Crystal, Symmetry, Case, Theory, Remark, Result
NbWSe4, "C2/m, monoclinic", +2% (100) biaxial strain, PBE+D3(BJ), doubtful, electronic density of states near the Fermi level (within about 0.4 eV) 0.461 states/eV per atom
Ta3W3C5, "Cm, monoclinic", -, GGA-PBE, -, electronic density of states near the Fermi level (within about 0.4 eV) 0.389 states/eV per atom
TaWMo2Si8, "Pmmm, orthorhombic", "+1.5% (100) biaxial strain, out-of-plane dimension fixed", GGA-PBEsol, -, "electronic density of states near the Fermi level (within about 0.4 eV) 0.224 states/eV per atom; strain energy 9.470 meV per atom; average in-plane normal stress (+ tensile, − compressive) 7.358 GPa"
HfTa3O8, "Immm, orthorhombic", -, GGA-PBE, -, electronic density of states near the Fermi level (within about 0.4 eV) 0.423 states/eV per atom
Ta2W2Se5Te3, "P3m1, trigonal", -, r²SCAN, -, electronic density of states near the Fermi level (within about 0.4 eV) 0.367 states/eV per atom
VReS4, P-3m1, +1% biaxial strain in the (0001) plane, DFT-LDA, -, electronic density of states near the Fermi level (within about 0.4 eV) 0.780 states/eV per atom; largest local spin magnetic moment μ_spin 0.001 μB
InLiO, "P4222, tetragonal", -, GGA-PBE, -, electronic density of states near the Fermi level (within about 0.4 eV) 0.303 states/eV per atom
In6GaSb7, "R3m, rhombohedral", -1.6% (0001) biaxial strain, revPBE, doubtful, electronic density of states near the Fermi level (within about 0.4 eV) 0.038 states/eV per atom
AuCu5Sn6, "C2/m, monoclinic", -, TPSS, -, electronic density of states near the Fermi level (within about 0.4 eV) 0.345 states/eV per atom
ZnCrTe2, Pmmm, -, GGA-PBEsol, not the ground state, electronic density of states near the Fermi level (within about 0.4 eV) 0.554 states/eV per atom; largest local spin magnetic moment μ_spin 3.405 μB
BaAu4S6, "R-3m, rhombohedral", -, DFT-LDA, doubtful, electronic density of states near the Fermi level (within about 0.4 eV) 0.608 states/eV per atom
KFe2Hg9, P6/mmm, -, DFT-LDA, -, electronic density of states near the Fermi level (within about 0.4 eV) 0.855 states/eV per atom; spin polarization near the Fermi level -58.76 %; largest local spin magnetic moment μ_spin 2.749 μB